Calculated properties

r2SCAN+rVV10 gives the reaction HfCl4 → HfCl3* + Cl* at a full inhibitor layer of iodoethane (bound by EtI → C2H5* + I*; 2.7 per nm²), less one molecule per cell, on Cu(111) (clean surface) (lateral cell area: 1.48 nm²) a reacting Hf···Cl separation at the transition state of 3.48 Å and a reacting Cl···Cu separation at the transition state of 2.44 Å.
r2SCAN+rVV10 predicts that the reaction HfCl4 → HfCl3* + Cl* at a full inhibitor layer of aniline (bound by aniline → C6H6N* + ½ H2; 1.9 per nm²), less one molecule per cell, on Ru(0001) (clean surface) (lateral cell area: 1.57 nm²) has a reacting Hf···Cl separation at the transition state of 3.22 Å and a reacting Cl···Ru separation at the transition state of 2.43 Å.
r2SCAN+rVV10 gives the reaction HfCl4 → HfCl3* + Cl* at a full inhibitor layer of (dimethylamino)trimethylsilane (bound by SiMe3(NMe2) → SiC5H14N* + ½ H2; 2.0 per nm²), less one molecule per cell, on Mo(110) (clean surface) (lateral cell area: 1.54 nm²) a reacting Hf···Cl separation at the transition state of 2.98 Å and a reacting Cl···Mo separation at the transition state of 2.87 Å.
r2SCAN+rVV10 predicts that the reaction HfCl4 → HfCl3* + Cl* at a full inhibitor layer of trimethoxy(propyl)silane (bound by Si(nPr)(OMe)3 → SiC5H13O2* + CH2O* + ½ H2; 2.0 per nm²) on W(110) (clean surface) (lateral cell area: 1.48 nm²) (remark: the inhibitors move aside, over an unknown barrier) has a reacting Hf···Cl separation at the transition state of 3.57 Å and a reacting Cl···W separation at the transition state of 2.39 Å.
r2SCAN+rVV10 predicts that the reaction HfCl4 → HfCl3* + Cl* at a full inhibitor layer of bis(dimethylamino)dimethylsilane (bound by SiMe2(NMe2)2 → SiC6H17N2* + ½ H2; 1.2 per nm²) on Pt(111) (clean surface) (lateral cell area: 1.67 nm²) has a reacting Hf···Cl separation at the transition state of 3.46 Å and a reacting Cl···Pt separation at the transition state of 2.36 Å.
r2SCAN+rVV10 gives the reaction HfCl4 → HfCl3* + Cl* at a full inhibitor layer of butylphosphonic acid (bound by BuPO3H2 → PC4H10O3* + H*; 3.8 per nm²), less one molecule per cell, on bare TiSi2(001) in the C54 phase (lateral cell area: 1.57 nm²) (remark: an unconfirmed saddle; other bonds change too; the slab has a lower form) a reacting Hf···Cl separation at the transition state of 3.27 Å, a reacting Hf···Ti separation at the transition state of 3.45 Å and a reacting Cl···Ti separation at the transition state of 2.34 Å.
r2SCAN+rVV10 gives the reaction HfCl4 → HfCl3* + Cl* at a full inhibitor layer of 3-hexyne (bound by hexyne → C6H9* + ½ H2; 3.4 per nm²), less one molecule per cell, on Co(0001) (clean surface) (lateral cell area: 1.47 nm²) a reacting Hf···Cl separation at the transition state of 3.00 Å and a reacting Cl···Co separation at the transition state of 2.27 Å.
r2SCAN+rVV10 predicts that the reaction HfCl4 → HfCl3* + Cl* at a full inhibitor layer of 3-hexyne (bound by hexyne → C6H9* + ½ H2; 2.8 per nm²), less one molecule per cell, on clean (100) surface of TiN (lateral cell area: 1.78 nm²) (remark: its electronic state is in doubt) has a reacting Hf···Cl separation at the transition state of 3.89 Å, a reacting Hf···Ti separation at the transition state of 3.24 Å and a reacting Cl···Ti separation at the transition state of 3.05 Å.